DFT results

| Crystal | Symmetry | Functional | Conduction-band effective mass [m_e] |
|---|---|---|---|
| In2GaAl2Sb5 | I-4m2 | r2SCAN | 0.06 |